Calculated properties

formula; space group; method; result; observed
Ba2YCu5S6; C2/m, monoclinic; r²SCAN shifted to the HSE06 gap; "refractive index extrapolated to infinite wavelength 2.59; electronic dielectric constant 6.72; optical constant n at 589 nm 2.83; optical anisotropy Δn in the long-wavelength limit 0.093; optical birefringence at 589 nm 0.098; direct absorption onset at α = 1 μm⁻¹ 2.42 eV"; -
TaVCo2Ge2; Pm, monoclinic; r²SCAN shifted to the HSE06 gap; "refractive index extrapolated to infinite wavelength 4.34; electronic dielectric constant 18.9; optical constant n at 589 nm 5.88; optical anisotropy Δn in the long-wavelength limit 0.023; optical birefringence at 589 nm 0.216; direct absorption onset at α = 1 μm⁻¹ 2.04 eV"; -
BaNd2Sc2O7; P42/mnm; r²SCAN shifted to the HSE06 gap; "refractive index extrapolated to infinite wavelength 2.01; electronic dielectric constant 4.05; optical constant n at 589 nm 2.05; optical anisotropy Δn in the long-wavelength limit 0.012; optical birefringence at 589 nm 0.012; Abbe coefficient 40"; -
RbNa(NH2)2; Pnma; r²SCAN+rVV10 shifted to the HSE06 gap; "refractive index extrapolated to infinite wavelength 1.62; electronic dielectric constant 2.61; optical constant n at 589 nm 1.64; optical anisotropy Δn in the long-wavelength limit 0.010; optical birefringence at 589 nm 0.014; Abbe coefficient 29"; -
Li2TeBr6; P-31m, trigonal; r²SCAN+rVV10 shifted to the HSE06 gap; "refractive index extrapolated to infinite wavelength 2.35; electronic dielectric constant 5.52; optical constant n at 589 nm 2.60; optical anisotropy Δn in the long-wavelength limit 0.066; optical birefringence at 589 nm 0.084; Abbe coefficient 5.6"; -
C13H7F4N; Pc, monoclinic; r²SCAN+rVV10 shifted to the HSE06 gap; "refractive index extrapolated to infinite wavelength 1.88; electronic dielectric constant 3.52; optical constant n at 589 nm 2.01; optical anisotropy Δn in the long-wavelength limit 0.161; optical birefringence at 589 nm 0.257; Abbe coefficient 7.0"; -
SiO2; P-1, triclinic; r²SCAN shifted to the HSE06 gap; "refractive index extrapolated to infinite wavelength 1.37; electronic dielectric constant 1.88; optical constant n at 589 nm 1.38; optical anisotropy Δn in the long-wavelength limit 0.002; optical birefringence at 589 nm 0.002; Abbe coefficient 88"; "SiO2 (amorphous): refractive index 1.46 (glass); SiO2 (phase not stated): electronic permittivity 2.3 (from n squared); SiO2 (quartz, P3121): size of the birefringence 0.0091 (single crystal, at 589 nm, positive uniaxial)"
Li3MnSiO4(CO3); P2_1/m, monoclinic; r²SCAN+U shifted to the HSE06 gap; "refractive index extrapolated to infinite wavelength 1.71; electronic dielectric constant 2.92; optical constant n at 589 nm 1.74; optical anisotropy Δn in the long-wavelength limit 0.093; optical birefringence at 589 nm 0.107; Abbe coefficient 33"; -
C10H15NO3; P2_1, monoclinic; r²SCAN+rVV10 shifted to the HSE06 gap; "refractive index extrapolated to infinite wavelength 1.64; electronic dielectric constant 2.69; optical constant n at 589 nm 1.66; optical anisotropy Δn in the long-wavelength limit 0.076; optical birefringence at 589 nm 0.082; Abbe coefficient 61"; -
CsPb2CeCl8; P2/m, monoclinic; r²SCAN+U shifted to the HSE06 gap; "refractive index extrapolated to infinite wavelength 1.73; electronic dielectric constant 2.99; optical constant n at 589 nm 1.76; optical anisotropy Δn in the long-wavelength limit 0.066; optical birefringence at 589 nm 0.071; Abbe coefficient 37"; -
CaO2; C2/c; r²SCAN shifted to the HSE06 gap; "refractive index extrapolated to infinite wavelength 1.74; electronic dielectric constant 3.02; optical constant n at 589 nm 1.76; optical anisotropy Δn in the long-wavelength limit 0.203; optical birefringence at 589 nm 0.217; Abbe coefficient 49"; CaO2 (tetragonal, I4/mmm): refractive index 1.895 (at 589 nm)
K4Tl3ScO8; R-3m, rhombohedral; r²SCAN shifted to the HSE06 gap; "refractive index extrapolated to infinite wavelength 2.05; electronic dielectric constant 4.22; optical constant n at 589 nm 2.15; optical anisotropy Δn in the long-wavelength limit 0.154; optical birefringence at 589 nm 0.187; direct absorption onset at α = 1 μm⁻¹ 2.92 eV"; -
LaNpO4(OH)2; P-1; r²SCAN shifted to the HSE06 gap + SOC; "refractive index extrapolated to infinite wavelength 1.96; electronic dielectric constant 3.84; optical constant n at 589 nm 2.02; optical anisotropy Δn in the long-wavelength limit 0.258; optical birefringence at 589 nm 0.283; Abbe coefficient 20"; -
Lu2ZnO4; Fd-3m, cubic; r²SCAN shifted to the HSE06 gap; "refractive index extrapolated to infinite wavelength 1.93; electronic dielectric constant 3.74; optical constant n at 589 nm 1.97; Abbe coefficient 39; direct absorption onset at α = 1 μm⁻¹ 4.21 eV; calculated E_onset − Eg 0.02 eV"; -
C12H32N2O9; C2, monoclinic; r²SCAN+rVV10 shifted to the HSE06 gap; "refractive index extrapolated to infinite wavelength 1.55; electronic dielectric constant 2.39; optical constant n at 589 nm 1.56; optical anisotropy Δn in the long-wavelength limit 0.038; optical birefringence at 589 nm 0.041; Abbe coefficient 74"; -
K3Tl(SeO3)2; P-3, trigonal; r²SCAN shifted to the HSE06 gap; "refractive index extrapolated to infinite wavelength 1.79; electronic dielectric constant 3.22; optical constant n at 589 nm 1.84; optical anisotropy Δn in the long-wavelength limit 0.109; optical birefringence at 589 nm 0.123; Abbe coefficient 25"; -
C8H13I2NO; P2_1, monoclinic; r²SCAN+rVV10 shifted to the HSE06 gap; "refractive index extrapolated to infinite wavelength 1.77; electronic dielectric constant 3.15; optical constant n at 589 nm 1.82; optical anisotropy Δn in the long-wavelength limit 0.278; optical birefringence at 589 nm 0.337; Abbe coefficient 19"; -
LuVO3; Pnma, orthorhombic; r²SCAN+U shifted to the HSE06 gap; "refractive index extrapolated to infinite wavelength 2.19; electronic dielectric constant 4.79; optical constant n at 589 nm 2.30; optical anisotropy Δn in the long-wavelength limit 0.086; optical birefringence at 589 nm 0.152; direct absorption onset at α = 1 μm⁻¹ 2.49 eV"; -
CsK2AgCl4; Cmcm; r²SCAN+rVV10 shifted to the HSE06 gap; "refractive index extrapolated to infinite wavelength 1.63; electronic dielectric constant 2.65; optical constant n at 589 nm 1.65; optical anisotropy Δn in the long-wavelength limit 0.021; optical birefringence at 589 nm 0.024; Abbe coefficient 42"; -
Na2SrMnCl6; R3, rhombohedral; r²SCAN+U+rVV10 shifted to the HSE06 gap; "refractive index extrapolated to infinite wavelength 1.67; electronic dielectric constant 2.78; optical constant n at 589 nm 1.69; optical anisotropy Δn in the long-wavelength limit 0.005; optical birefringence at 589 nm 0.005; Abbe coefficient 44"; -
Pr5C2Br8; P-1, triclinic; r²SCAN+rVV10 shifted to the HSE06 gap; "refractive index extrapolated to infinite wavelength 2.73; electronic dielectric constant 7.48; optical constant n at 589 nm 2.36; optical anisotropy Δn in the long-wavelength limit 0.593; optical birefringence at 589 nm 2.103; direct absorption onset at α = 1 μm⁻¹ 0.89 eV"; -
Na3Li2ReO6; C2/m; r²SCAN shifted to the HSE06 gap; "refractive index extrapolated to infinite wavelength 2.07; electronic dielectric constant 4.28; optical constant n at 589 nm 2.17; optical anisotropy Δn in the long-wavelength limit 0.051; optical birefringence at 589 nm 0.065; Abbe coefficient 14"; -
Ag(HF2)F2; Cmcm, orthorhombic; r²SCAN+rVV10 shifted to the HSE06 gap; "refractive index extrapolated to infinite wavelength 1.76; electronic dielectric constant 3.11; optical constant n at 589 nm 1.84; optical anisotropy Δn in the long-wavelength limit 0.509; optical birefringence at 589 nm 0.577; Abbe coefficient 12"; -
C17H10BrNO4; P2_1, monoclinic; r²SCAN+rVV10 shifted to the HSE06 gap; "refractive index extrapolated to infinite wavelength 1.83; electronic dielectric constant 3.35; optical constant n at 589 nm 1.89; optical anisotropy Δn in the long-wavelength limit 0.127; optical birefringence at 589 nm 0.155; Abbe coefficient 17"; -
NaIn2F7; Cmmm, orthorhombic; r²SCAN shifted to the HSE06 gap; "refractive index extrapolated to infinite wavelength 1.44; electronic dielectric constant 2.07; optical constant n at 589 nm 1.45; optical anisotropy Δn in the long-wavelength limit 0.009; optical birefringence at 589 nm 0.010; Abbe coefficient 73"; -
NaNi2RuO6; R3, rhombohedral; r²SCAN+U shifted to the HSE06 gap; "refractive index extrapolated to infinite wavelength 2.93; electronic dielectric constant 8.58; optical constant n at 589 nm 4.07; optical anisotropy Δn in the long-wavelength limit 0.238; optical birefringence at 589 nm 0.565; direct absorption onset at α = 1 μm⁻¹ 2.15 eV"; -
CaCrTeO6; P-31c, trigonal; r²SCAN shifted to the HSE06 gap; "refractive index extrapolated to infinite wavelength 1.98; electronic dielectric constant 3.92; optical constant n at 589 nm 2.05; optical anisotropy Δn in the long-wavelength limit 0.195; optical birefringence at 589 nm 0.255; Abbe coefficient 13"; -
KNaMnH9; Pnma, orthorhombic; r²SCAN shifted to the HSE06 gap; "refractive index extrapolated to infinite wavelength 1.76; electronic dielectric constant 3.10; optical constant n at 589 nm 1.79; optical anisotropy Δn in the long-wavelength limit 0.006; optical birefringence at 589 nm 0.006; Abbe coefficient 34"; -
RaCuFeCmO5; P4mm, tetragonal; r²SCAN+U shifted to the HSE06 gap; "refractive index extrapolated to infinite wavelength 2.23; electronic dielectric constant 4.99; optical constant n at 589 nm 2.36; optical anisotropy Δn in the long-wavelength limit 0.245; optical birefringence at 589 nm 0.355; direct absorption onset at α = 1 μm⁻¹ 2.84 eV"; -
C22H28CoN2O10; P-1, triclinic; r²SCAN+rVV10 shifted to the HSE06 gap; "refractive index extrapolated to infinite wavelength 1.71; electronic dielectric constant 2.91; optical constant n at 589 nm 1.75; optical anisotropy Δn in the long-wavelength limit 0.415; optical birefringence at 589 nm 0.465; Abbe coefficient 20"; -
PdCrSnO6; P42nm; r²SCAN shifted to the HSE06 gap; "refractive index extrapolated to infinite wavelength 2.69; electronic dielectric constant 7.23; optical constant n at 589 nm 3.11; optical anisotropy Δn in the long-wavelength limit 0.149; optical birefringence at 589 nm 0.302; direct absorption onset at α = 1 μm⁻¹ 2.33 eV"; -
K3NaS2; Ibam; r²SCAN+rVV10 shifted to the HSE06 gap; "refractive index extrapolated to infinite wavelength 1.82; electronic dielectric constant 3.29; optical constant n at 589 nm 1.89; optical anisotropy Δn in the long-wavelength limit 0.018; optical birefringence at 589 nm 0.020; Abbe coefficient 15"; -